Calculated properties

a-InGaZnO4 (cooling rate 3 K/ps), Ga atom (bonded to 5 O; 3.74 Å from the defect) at interstitial H (charge -1; as H on metal; nearest metals Ga at 1.6 Å, In at 2.1 Å, Zn at 2.6 Å, Zn at 3.2 Å and Zn at 3.3 Å) by r²SCAN (remark: not checked against measurements; a learned potential made the glass; usually not the lowest form at this charge; includes a lasting rearrangement of the glass; without the cell's charged background, about 0.2 eV higher per unit of positive charge; with the core hole its sign may differ) => initial-state ΔBE(Ga 1s) vs. the Ga mean in the defect-free film -0.26 eV, defect-induced initial-state shift in the Ga 1s binding energy of the same atom 0.12 eV
the gas-phase dissociative ionization e⁻ + InMe(OH2) → In(OH2) + CH3⁺ + 2 e⁻ by ωB97M-V//ωB97X-D3(BJ) (remark: not checked against measurements) => minimum energy thermochemically required for the reaction at 0 K 12.07 eV